a-In-Ti-O (In:Ti = 5:1) containing an H_i defect, 155-atom supercell, sample 1; r²SCAN (remark: a learned potential made the glass; not checked against measurements); site-averaged energy over all O sites above the lowest-energy form found, q = +1 0.96 eV; std. dev. of E over all O sites, charge state +1 0.41 eV